chlorine interstitial defect in amorphous In-Ga-Zn oxide of metal composition In:Ga:Zn = 3:2:1 by HSE06 (remark: a learned potential made the glass; not checked against measurements; a lower hop is often missed; one hop doesn't show how mobile it is) → standard deviation over sites of the lowest single-hop barrier for Cl migration, charge -1 0.60 eV
O vacancy with one H inside, in amorphous InTiO (cation ratio In:Ti = 5:1) by DD-PBE0 (remark: a learned potential made the glass; not checked against measurements; in r2SCAN it would probably ionise first at some sites) → std. dev. over sites of the lowest single-hop barrier, H from metal to hydroxyl, charge +1 0.46 eV, std. dev. of the lowest single-hop energy barrier over sites, H migration among metal sites, charge state +1 0.70 eV
interstitial O in amorphous InGaZnO4 by HISS (remark: a learned potential made the glass; not checked against measurements; it may sooner change its charge at some sites; a lower hop is often missed) → standard deviation over sites of the lowest single-hop barrier (charge -2, the spare oxide ion moves on) 0.39 eV